First-principles data

Compound, Symmetry, Case, Method, Remark, net spin magnetization summed over all Bi sites [electrons], net spin magnetization summed over all La sites [electrons], net spin magnetization summed over all O sites [electrons]
hexagonal La2O3, "P-3m1, #164", "bismuth-on-lanthanum substitution, charge state +1, total spin 1/2, approximate point group C3v", r2SCAN on HSE06 geometries, this charge is never the stable one, 0.18, 0.01, 0.81